DFT results

Task: estimate the DFT (r2SCAN) result for Ti₃WMn₂ in P4/mmm.
Answer: small-sphere absorption in water over the 400–700 nm range 14 μm²/μm³ and small-sphere absorption in water over the 700–1350 nm range 5.2 μm²/μm³

Task: estimate the DFT (r2SCAN) result for ZrPtZn in Pnma.
Answer: Fermi-level DOS projected onto Zr 4d orbitals (per eV per Zr atom) 0.97, Fermi-level DOS projected onto Pt 5d orbitals (per eV per Pt atom) 0.18 and Fermi-level DOS projected onto Zn 3d orbitals (per eV per Zn atom) 0.012

Task: estimate the DFT (r2SCAN) result for YCuAl₃ in I4mm.
Answer: Fermi-level DOS projected onto Y 4d orbitals (per eV per Y atom) 0.48, Fermi-level DOS projected onto Cu 3d orbitals (per eV per Cu atom) 0.053 and Fermi-level DOS projected onto Al 3p orbitals (per eV per Al atom) 0.18

Q: What does DFT (r2SCAN) give for SrFe₂Ge₂ in C2/m?
A: The plasma energy is 2.12 eV, the rms Fermi velocity ⟨v_F²⟩^(1/2) is 2.92 ×10⁵ m/s, the λ × ρ_0 is 33.2 ×10⁻¹⁶ Ω m², the ω_p,min is 1.52 eV, the largest principal plasma frequency is 2.49 eV and the ρλ product along the best axis is 26.0 ×10⁻¹⁶ Ω m².

Task: estimate the DFT (r2SCAN) result for Pr7Ni2Si5 in Pnma.
Answer: enthalpy of formation -0.71 eV atom⁻¹

Q: What does r2SCAN+rVV10 give for Ba₂SrS₃ in Immm?
A: The VB1–VB2 splitting is 0.00 eV.

Task: estimate the DFT (r2SCAN) result for SrAu2Zn5 in Immm.
Answer: Au 5d orbital occupancy per atom 9.8, occupied Au 5d band centre relative to E_F -5.03 eV, Zn 3d orbital occupancy per atom 10 and occupied Zn 3d band centre relative to E_F -7.49 eV

Q: What does DFT (r2SCAN) give for SrNi₂Sn in P6₃/mmc?
A: The wavelength of the reflectance dip is 620 nm and the reflectance at the dip minimum is 43 %.

Q: What does DFT (r2SCAN) give for Yb2MgRuO6 in R-3?
A: The enthalpy of formation is -2.63 eV atom⁻¹.

Task: estimate the DFT (r2SCAN) result for Y₃PdGa₁₂ in P4/mmm.
Answer: width of the hyperbolic frequency range 0.00 eV and ⟨ε_2^inter⟩ (800–2500 nm) 60

Q: What does DFT (r2SCAN) give for Sc₂Pt₄AlSi₃ in P4̄m2?
A: The Si 3p orbital occupancy per atom is 3.0 and the occupied Si 3p band centre relative to E_F is -4.44 eV.

Task: estimate the DFT (r2SCAN) result for ScIrGa in P6̄2m.
Answer: plasma energy 3.42 eV, rms Fermi velocity ⟨v_F²⟩^(1/2) 3.62 ×10⁵ m/s, λ × ρ_0 16.6 ×10⁻¹⁶ Ω m², ω_p,min 2.63 eV, largest principal plasma frequency 4.62 eV and ρλ product along the best axis 9.39 ×10⁻¹⁶ Ω m²

Q: What does r2SCAN shifted to the HSE06 gap + SOC give for PaO₂Cl in Cmcm?
A: The direct absorption onset at α = 1 μm⁻¹ is 4.17 eV, the calculated absorption onset relative to the band gap is 0.28 eV, the direct absorption onset at α = 10 μm⁻¹ is 4.41 eV, the direct absorption coefficient at 589 nm is 0.00 per μm and the ideal solar conversion efficiency of a 0.5 micron thick PV cell without phonon-assisted absorption is 0.0 %.

Q: What does r2SCAN shifted to the HSE06 gap give for RbTlSbF₅ in Cmcm?
A: The n(0) is 1.68, the electronic part of the relative permittivity (ε_el) is 2.83, the refractive index n (λ = 589 nm) is 1.71, the Δn(λ → ∞) is 0.039, the birefringence at 589 nm is 0.039 and the ν_d is 35.

Q: What does r2SCAN+U shifted to the HSE06 gap give for NiOsF6 in R-3?
A: The calculated absorption onset relative to the band gap is 0.08 eV, the direct absorption onset at α = 10 μm⁻¹ is 4.14 eV, the direct absorption coefficient at 589 nm is 0.00 per μm and the ideal solar conversion efficiency of a 0.5 micron thick PV cell without phonon-assisted absorption is 6.5 %.

Q: What does DFT (r2SCAN) give for CaLa₂Cu₆ in P6/mmm?
A: The V/N is 20.3 Å³/atom.